According to r²SCAN, Ta-for-Cu substitution at the (112)[1-10] symmetric tilt grain boundary in the θ phase CuAl2 (most stable site, one solute atom per 0.83 nm²) has a shortest Ta-Al distance from the solute of 2.61 Å, a shortest Ta-Cu distance from the solute of 2.61 Å and a Voronoi volume of the Ta solute of 15.3 Å³.